Within HSE06@PBE, a (001) thin film of BaLa2HfO6 (barium lanthanum hafnium oxide) (thickness ≈ 9 Å, indices referred to the ordered cell) is found to have a calculated smallest direct gap of 4.386 eV.
A free-standing 2D crystal of trigonal GeSSe (P3m1) (1-layer) was studied in PBEsol+D3(BJ) (remark: doubtful: the gap is so narrow that the bands may be crossed or inverted), where its calculated smallest direct gap equals 0.659 eV.